With r²SCAN+rVV10, we obtain for CoMnO₄H (space group P2₁) a modulus of rigidity of 148 GPa and a Young's modulus of elasticity of 364 GPa.
Calculations on Cu₂MgGd₂ (space group P4/mbm) with DFT-PBE yield a modulus of rigidity of 20 GPa and a Young's modulus of elasticity of 53 GPa.
With r²SCAN+rVV10, we obtain for Hg₃Cs₂Te₄ (space group P4₂/mcm) a modulus of rigidity of 9 GPa and a Young's modulus of elasticity of 24 GPa.
Calculations on CoFe4Al3O12 (space group R3) with r²SCAN+U yield a modulus of rigidity of 118.2 GPa and a Young's modulus of elasticity of 302 GPa.
Calculations on La₄O₄Te₃I₄ (space group P2) with r²SCAN+rVV10 yield a modulus of rigidity of 14 GPa and a Young's modulus of elasticity of 34 GPa.
Calculations on Ca₄Tl₂O₅ (space group P3̄m1) with r²SCAN+rVV10 yield a modulus of rigidity of 39 GPa and a Young's modulus of elasticity of 96 GPa.
Calculations on Tl₂Au₃CsAs₂ (space group R3̄m) with r²SCAN+rVV10 yield a modulus of rigidity of 6 GPa and a Young's modulus of elasticity of 17 GPa.
Calculations on VOClF (space group Cc) with r²SCAN+U yield a modulus of rigidity of 31 GPa and a Young's modulus of elasticity of 73 GPa.
Calculations on NaClO3 (space group P213) with DFT-PBE yield a modulus of rigidity of 12.4 GPa and a Young's modulus of elasticity of 32 GPa. In experiments on it, the shear modulus is 13.56 GPa (cubic, 298 K, Hill average of single-crystal constants, resonance).
With DFT-PBE, we obtain for Be₃Pr₄Si₃B₆ (space group Amm2) a modulus of rigidity of 93 GPa and a Young's modulus of elasticity of 217 GPa.
With DFT-PBE, we obtain for LiBO (space group Imma) a modulus of rigidity of 101 GPa and a Young's modulus of elasticity of 247 GPa.
With r²SCAN+rVV10, we obtain for TlTaS3 (space group Pnma) a modulus of rigidity of 9 GPa and a Young's modulus of elasticity of 23 GPa.